When the tetragonal GaNi7P2(100) surface [I4/mmm] (3.6 Å thin film) is calculated with r²SCAN, the surface energy is 1.88 J/m2.
When the orthorhombic Ba2N3P(110) surface [Cmcm] (16.4 Å thin film) is calculated with GGA-PBEsol, the surface energy is 0.84 J/m2.
When the tetragonal AsSTh(101) surface [P4/nmm] (7.2 Å thin film) is calculated with r2SCAN+D4, the surface energy is 1.07 J/m2.
We ran r2SCAN+rVV10 on the trigonal Cu3P2Y(11-20) surface [P-3m1] (7.9 Å thin film) and found that its surface energy is 1.23 J/m2.